Simulation summary

In4AlGaP2As4 in Cm, (001) in-plane biaxial strain of -1.5% by r2SCAN meta-GGA → lowest optical phonon at the zone centre (negative if imaginary) 44.43 cm⁻¹
ordered Cd0.2Zn0.8S in R3m by Stillinger-Weber (force field) → bulk modulus 79 GPa